## AlBe2NbO6 [#148]
r²SCAN results
remark: the crystal is unstable
energy released on reaction with ice: 0.72 eV per molecule

## CuLiO2 [#14]
HSE results
theoretical band gap Eg: 2.78 eV

## zirconium disilicide (ZrSi2) [#137], (103) face
r²SCAN results
E_surf: 1.71 J m⁻²

## strontium molybdate(VI) (SrMoO4) [#14]
r²SCAN+U results
G-modulus: 37 GPa
E-modulus: 95 GPa
measured: SrMoO4 (I41/a): shear modulus = 33 GPa, Young's modulus = 87 GPa

## GeO14Si3Y4 [#6]
r²SCAN results
magnetic moment: 0.00 Bohr magnetons per atom

## Sr9Y2O12 [Cmmm]
r²SCAN+rVV10 results
enthalpy of formation: -3.19 eV/atom

## As2Be6Se3 [#119], bands: hse06, direction: fastest, kelvin: 300, field: 100, length: 50
ensemble Monte Carlo (on r²SCAN's valleys corrected by HSE06) results
electron peak velocity v_peak: 1.63 10⁷ cm/s
field required for 90% of maximum electron velocity: 58 kV/cm
drop in electron drift velocity from its peak to its value at twice the peak field: 16 %
electron drift velocity at 100 kV/cm: 1.63 10⁷ cm/s
electron ⟨E⟩ at 100 kV/cm: 0.126 eV
transient electron drift velocity averaged over the initial 50 nm at 100 kV/cm: 1.63 10⁷ cm/s

## NbSc [#221]
r²SCAN results
spin polarization of the current (negative for minority spin): 0.00 %
ωp,min over all directions: 5.14 eV
free-carrier plasma frequency along the direction where it is highest: 5.14 eV
resistivity–mean free path product: 9.2 10⁻¹⁶ Ω m²
product of bulk resistivity and mean free path along the most favourable axis: 9.2 10⁻¹⁶ Ω m²
ρλ along the worst axis: 9.2 10⁻¹⁶ Ω m²

## Y15Bi4Mg5AsSe15 [P4/mmm]
r²SCAN+rVV10, from the optical spectrum results
ħω_p (Drude): 3.80 eV

## TiO2 [P321]
HSE06, of the electrons alone, at long wavelengths results
birefringence Δn: 0.024
index of refraction: 2.445
measured: TiO2 (anatase, I41/amd): refractive index = 2.5612 (at 589.3 nm); TiO2 (phase not stated): size of the birefringence = 0.287 (single crystal)

## Pd2Pt [#12], (100) face
r²SCAN+rVV10 results
E_vac − EF: 5.46 eV

## Cs2MgSi2Ti [#115]
HSE results
theoretical band gap Eg: 0.49 eV

## CoGe2Y [#63]
phonons alone in r²SCAN, at 300 K results
r2SCAN electron mean free path at 300 K: 6.6 nm

## Ga2Sb4SiZn [#82]
r²SCAN+rVV10 results
K0: 58 GPa

## O13Ti5V2 [#2], temperature: 300
Boltzmann equation in r²SCAN+U results
mode-averaged phonon linewidth normalized by frequency at 300 K in r2SCAN with a Hubbard U correction: 4.2 %
coherence fraction κC/κL at 300 K (r2SCAN+U, BTE): 31.51 %

## NiOs3Sc2 [#166]
r²SCAN, quasi-harmonic to first order results
mean linear thermal expansion coefficient at 300 K from r2SCAN: 7.1 ×10⁻⁶ K⁻¹
r2SCAN average linear TEC in the range 300–1000 K: 7.5 ×10⁻⁶ K⁻¹
Grüneisen γ (300 K, r²SCAN): 1.86
thermal pressure coefficient αK_T at 300 K calculated with r²SCAN: 4.67 MPa/K